r²SCAN+rVV10 predicts that P21/c ZrO₂ with 12.5% of the cations replaced by Y, charge-balanced by O vacancies at 3.12% site concentration (clamped to the polar phase's (001) plane at -2% biaxial strain, in its own lowest orientation, one quasi-random Zr28Y4O62 cell) has a mass per unit volume of 5.835 g/cm³ and an effective frequency of the polar phonons of 355 cm^-1. PBEsol gives randomly placed Hf atoms on Al sites in NiAl in Pm-3m (11.8 per 100 lattice sites, or 24% of the Al sites) (remark: not fully relaxed) a mass per unit volume of 7.93 g/cm³ and a relative volume difference from the pristine crystal with the same number of sites (uncertain by 0.5 percentage points or more) of 9.0 %. rev-vdW-DF2 predicts that solid Ti2(C8H13O3)2(OiPr)6 (C8H13O3 has SMILES CC([O-])=CC(=O)OC(C)(C)C) (molecular crystal, space group P-1, 2 formula units per primitive cell, hypothetical packing copied from the Zr analogue) has a volumetric mass density of 1.218 g/cm³. PBEsol gives Cl randomly substituted for Ir in AlIr in Pm3̄m (6.1 per 100 lattice sites, or 12% of the Ir sites) (remark: many defects may have changed form on relaxing; not fully relaxed) a mass per unit volume of 12.0 g/cm³ and a relative volume difference from the pristine crystal with the same number of sites (uncertain by 0.5 percentage points or more) of 3.7 %.